## tetragonal Ba2Pt2InSnGe4 [P4mm, no. 99]
r2SCAN results
volume per atom: 23.5 Å3/atom